gaseous AlCl3(thf), name: trichloro(tetrahydrofuran)aluminium; ωB97M-V//ωB97X-D3(BJ); ΔE for cation relaxation from the neutral equilibrium structure -0.79 eV
gaseous Pt(acac), name: (acetylacetonato)platinum; ωB97M-V//ωB97X-D3(BJ); ΔE for cation relaxation from the neutral equilibrium structure -0.45 eV; energy of the optimised anion relative to the vertically formed anion -0.30 eV
gaseous B(NH3), name: ammineboron; ωB97M-V//ωB97X-D3(BJ) (remark: the neutral has a lower form); ΔE for cation relaxation from the neutral equilibrium structure -0.10 eV
gaseous SnMe(OH)3, name: trihydroxo(methyl)tin; ωB97M-V//ωB97X-D3(BJ); ΔE for cation relaxation from the neutral equilibrium structure -0.79 eV
gaseous LaCl2(SH), name: dichloro(sulfanyl)lanthanum; ωB97M-V//ωB97X-D3(BJ); ΔE for cation relaxation from the neutral equilibrium structure -0.87 eV; energy of the optimised anion relative to the vertically formed anion -0.10 eV
gaseous SO2, name: sulfur dioxide; ωB97M-V//ωB97X-D3(BJ); ΔE for cation relaxation from the neutral equilibrium structure -0.17 eV; energy of the optimised anion relative to the vertically formed anion -0.33 eV
gaseous PHF, name: fluorohydridophosphorus; ωB97M-V//ωB97X-D3(BJ); ΔE for cation relaxation from the neutral equilibrium structure -0.14 eV; energy of the optimised anion relative to the vertically formed anion -0.11 eV
gaseous As2H4, name: diarsane; ωB97M-V//ωB97X-D3(BJ); ΔE for cation relaxation from the neutral equilibrium structure -0.25 eV
gaseous V(NMe2)2, name: bis(dimethylamido)vanadium; ωB97M-V//ωB97X-D3(BJ); ΔE for cation relaxation from the neutral equilibrium structure -0.43 eV
gaseous InCl2(SMe), name: dichloro(methanethiolato)indium; ωB97M-V//ωB97X-D3(BJ); ΔE for cation relaxation from the neutral equilibrium structure -0.46 eV; energy of the optimised anion relative to the vertically formed anion -1.34 eV
gaseous SiF2(NHMe), name: difluoro(methylamido)silicon; ωB97M-V//ωB97X-D3(BJ); ΔE for cation relaxation from the neutral equilibrium structure -1.32 eV; energy of the optimised anion relative to the vertically formed anion -0.83 eV
gaseous ZrClI, name: chloroiodozirconium; ωB97M-V//ωB97X-D3(BJ) (remark: not a one-electron transition, so may not be a spectrum's first strong band); ΔE for cation relaxation from the neutral equilibrium structure -0.24 eV
gaseous GaBr3(NCMe), name: (acetonitrile)tribromogallium; ωB97M-V//ωB97X-D3(BJ); ΔE for cation relaxation from the neutral equilibrium structure -0.78 eV
gaseous AlMe(hfac), name: (hexafluoroacetylacetonato)(methyl)aluminium; ωB97M-V//ωB97X-D3(BJ); ΔE for cation relaxation from the neutral equilibrium structure -0.51 eV
gaseous SnF4(PMe3), name: tetrafluoro(trimethylphosphine)tin; ωB97M-V//ωB97X-D3(BJ); ΔE for cation relaxation from the neutral equilibrium structure -1.51 eV
gaseous ZnEt2(OH2), name: aquadiethylzinc; ωB97M-V//ωB97X-D3(BJ); ΔE for cation relaxation from the neutral equilibrium structure -0.68 eV
gaseous Mo(CO)3(CNMe), name: tricarbonyl(methyl isocyanide)molybdenum; ωB97M-V//ωB97X-D3(BJ); ΔE for cation relaxation from the neutral equilibrium structure -0.32 eV; energy of the optimised anion relative to the vertically formed anion -0.26 eV
gaseous Mo(C2H4)(CO)4, name: tetracarbonyl(ethylene)molybdenum; ωB97M-V//ωB97X-D3(BJ); ΔE for cation relaxation from the neutral equilibrium structure -0.33 eV; energy of the optimised anion relative to the vertically formed anion -0.42 eV
gaseous SF3Br, name: bromotrifluorosulfur; ωB97M-V//ωB97X-D3(BJ); ΔE for cation relaxation from the neutral equilibrium structure -2.06 eV; energy of the optimised anion relative to the vertically formed anion -1.45 eV
gaseous AsI, name: arsenic monoiodide; ωB97M-V//ωB97X-D3(BJ); ΔE for cation relaxation from the neutral equilibrium structure -0.09 eV; energy of the optimised anion relative to the vertically formed anion -0.12 eV
gaseous MoF4(OH), name: tetrafluoro(hydroxo)molybdenum; ωB97M-V//ωB97X-D3(BJ) (remark: a structure keeps a stray imaginary mode); ΔE for cation relaxation from the neutral equilibrium structure -0.54 eV
gaseous InEt3, name: triethylindium; ωB97M-V//ωB97X-D3(BJ); ΔE for cation relaxation from the neutral equilibrium structure -0.99 eV
gaseous NiCl2(PH3), name: dichloro(phosphine)nickel; ωB97M-V//ωB97X-D3(BJ) (remark: spin-contaminated); ΔE for cation relaxation from the neutral equilibrium structure -0.62 eV
gaseous nBuNH2, name: butylamine; ωB97M-V//ωB97X-D3(BJ); ΔE for cation relaxation from the neutral equilibrium structure -0.68 eV